{"compound": "Si(100)-(2×1):H surface (one H per dimer atom) after substitution of I for H at 6.8 sites/nm²", "system": "recoil ejection of I from the surface, T = 0 K, cell area A = 1.18 nm², outward recoil ⊥ surface, outermost I bound to 1 surface Si", "method": "RPBE on r2SCAN geometries", "remark": "the same calculation in r2SCAN missed its lab check on differences between elements' cohesive energies", "frozen-atom removal energy (to take neutral I far away with every atom frozen) [eV]": 2.28}
{"compound": "4H-SiC", "space_group": "P63mc, No. 186", "system": "(S_C–C_i) defect complex, quasi-cubic (k) C site, total magnetic moment 1 μB for q = +3 and 0 μB for q = +2, metastable configuration for q = +2", "method": "HSE", "remark": "the pair isn't bound at some charges", "mass-weighted displacement ΔQ between the charge states (+3/+2) [amu^½ Å]": 2.11, "largest displacement of an atom between the charge states (+3/+2) [Å]": 0.46}
{"compound": "wurtzite AlN", "space_group": "P63mc, No. 186", "system": "(Ca_Al–Ge_Al) defect complex, charge +1, spin 1/2, about C1 symmetry, nucleus: N with 4 Al at 1.86 to 1.91 Å, 2.78 Å from the atom with the most spin", "method": "HSE", "principal ¹⁴N hyperfine value (smallest in size) [MHz]": 0.87, "principal ¹⁴N hyperfine value (middle in size) [MHz]": 0.88, "principal ¹⁴N hyperfine value (largest in size) [MHz]": 10.4, "core-polarization part of the isotropic ¹⁴N hyperfine coupling [MHz]": -3.00}
{"compound": "arsenic dangling bond with two Ga neighbours and one Al neighbour plus an added H atom, near an Al2O3/GaAs(001) (As-terminated) interface", "system": "in GaAs, 1.0 Å from the lower As-terminated GaAs(001)/Al2O3 interface (no. 2)", "method": "r²SCAN", "remark": "one site in one model; a metastable level in HSE06; a lower structure may be missing; a nearby site is lower; a lower state of another sort isn't counted; the same calculation in HSE06 missed its lab check", "transition level above valence band of GaAs (+2/+1) [eV]": 0.44}
{"compound": "trigonal YOF", "system": "Co_Y defect", "method": "r²SCAN", "remark": "this charge state isn't settled", "distance from the Co atom to its nearest neighbour, O (charge +3) [Å]": 1.75, "displacement of the Co atom from the lattice site (charge +3) [Å]": 0.69}
{"compound": "*CHCHCHCHC → *CHCHCH + *CHC on the Si-terminated (110) facet of Mo5Si3", "method": "rev-vdW-DF2", "C-C distance in the transition state (breaking bond) [Å]": 2.48, "magnitude of the transition state's imaginary frequency (rigid slab) [cm-1]": 314, "net Bader charge on the adsorbate in the transition state [e]": -2.70, "zero-point correction to the forward barrier [eV]": -0.11}
{"compound": "atomic Cl on mixed-terminated (Ni/Si) NiSi(111) precovered with 5.2 CH3 species per nm²", "system": "surface cell area 1.16 nm²", "method": "optB88-vdW//rev-vdW-DF2", "remark": "the same calculation in rev-vdW-DF2 missed its lab check on clean surfaces", "adsorption energy (negative if bound) [eV]": -3.09, "change in adsorption energy from the clean surface (positive if weaker) [eV]": 0.73}
{"compound": "splitting of adsorbed CF into adsorbed carbon and fluorine atoms on the ruthenium (0001) surface already carrying 5.9 nitrogen atoms per square nanometer", "system": "surface cell area 1.02 nm²", "method": "harmonic transition-state theory on rev-vdW-DF2", "remark": "this method missed its lab check on clean surfaces' barriers", "log10 of the forward rate constant in s⁻¹ (200 °C)": -3.4, "log10 of the forward rate constant in s⁻¹ (300 °C)": -0.6, "log10 of the forward rate constant in s⁻¹ (400 °C)": 1.4, "log10 of the backward rate constant in s⁻¹ (300 °C, per site at unit coverages)": 3.1}
{"compound": "c-BN", "system": "Mn_B defect, net magnetization 3 μB (q = +1), 4 μB (q = 0), metastable geometry for q = +1", "method": "r²SCAN", "remark": "a lower electronic state was found; such values missed their lab check", "emission width at 0 K (electron capture at charge +1) [eV]": 0.52, "emission width at 0 K (hole capture at charge 0) [eV]": 0.51}
{"compound": "Pca2₁ HfO2 with Ca on 6.25% and W on 6.25% of the cation sites", "system": "σ = 0, single SQS configuration, Hf28Ca2W2O64", "method": "r2SCAN+rVV10", "mean Bader charge of Ca [e]": 1.58, "mean Bader charge of Hf [e]": 2.73, "mean Bader charge of W [e]": 3.14, "mean Bader charge of O [e]": -1.34}
{"compound": "Ge-substituted α-Ga2O3 (R-3c, 1.56% Ge on the Ga site, 6.5×10²⁰ cm⁻³)", "system": "periodic neutral impurities, r2SCAN lattice of the undoped host, spin-orbit coupling neglected", "method": "r²SCAN", "remark": "not checked against measurements", "dopant scattering potential for electrons (rms matrix element times cell volume, between states 0.59 Å⁻¹ apart and 1.04 eV from the band edge) [eV Å³]": 71}
{"compound": "SiH3Cl adsorbed on Si-terminated MnP-type RhSi(011) (axes b < a < c) precovered with 15.2 F per nm²", "system": "1.58 nm² cell", "method": "rev-vdW-DF2", "remark": "this method missed its lab check on clean surfaces; the surface itself rearranges; the layer rearranges into a lower form than its reference; an adsorbed state may be short-lived; the layer has a lower arrangement that the search missed; may include a further rebuilding of the surface; the layer is metastable", "adsorption energy (negative if bound) [eV]": -0.26}